Computed values

Crystal; Method; Remark; per-path rate constant for hopping in the lowest-barrier direction at 25 °C [s⁻¹]; per-path rate constant for hopping in the lowest-barrier direction at 100 °C [s⁻¹]; per-path rate constant for hopping in the lowest-barrier direction at 250 °C [s⁻¹]; per-path rate constant for hopping in the lowest-barrier direction at 400 °C [s⁻¹]
a single Co adatom on Mo(110) with Ta in a quarter of its top layer; transition-state theory on RPBE with r2SCAN+rVV10's prefactor; "not checked against measurements; functionals disagree on its spin; the added element's arrangement is assumed"; 110; 14000; 3.1e+06; 6.4e+07